Calculated properties

[PBE] MnFe2Co (space group P4mm, No. 99), (110) slab, 4.0 Å slab: vacuum work function = 4.40 eV
[PBE+D3(BJ)] InGaAlSb3 (space group Imm2, No. 44), (010) slab, 6.7 Å slab (remark: doubtful): vacuum work function = 4.62 eV